Simulation summary

Calculations on Zr solute atom at the [1-10]-axis Σ3 symmetric tilt CSL boundary on the (111) plane of bcc Mo (substituting for Mo 2.9 Å from the boundary plane, one solute atom per 0.69 nm²) with DFT (r2SCAN) (remark: this method missed its lab check) yield a solute segregation energy, referenced to a substitutional site in bulk Mo (negative values favour segregation) of 0.12 eV.